First-principles data

| crystal | space group | case | functional | remark | result |
|---|---|---|---|---|---|
| tetragonal Nb2MoAu | P4/mmm | - | PBEsol | without LO-TO splitting | highest Γ-point phonon frequency 241 1/cm |
| CaZnGa | P63/mmc | at 0.5 GPa | LDA | without LO-TO splitting | highest Γ-point phonon frequency 216 1/cm |
| rhombohedral Pb4SSeTe2 | R3m | under an applied pressure of 3 GPa | SevenNet-l3i5 (machine-learned potential) | - | atomic volume 30.0 A^3/atom |
| cubic tricopper silicide (Cu3Si) | Pm-3m | at the lattice parameters of Cu3Ge | r2SCAN | without LO-TO splitting | highest Γ-point phonon frequency 238 1/cm |
| tetragonal MgHf2Pd3 | P4/mmm | - | HISS | - | DOS near EF (about ±0.2 eV) 0.459 states/eV per atom |
| tetragonal Zn4BiTeSBr | I-4m2 | - | HSE06 | - | atomic volume 23.7 A^3/atom |
| LaAlCl6 | Fm-3m | - | DD-RSH-CAM | doubtful: the k-points may have missed a band edge, or a crossing of bands | computed bandgap 7.57 eV |
| tetragonal BaMgSiSn2 | I-4m2 | - | PBEsol | - | DOS near EF (about ±0.2 eV) 0.314 states/eV per atom |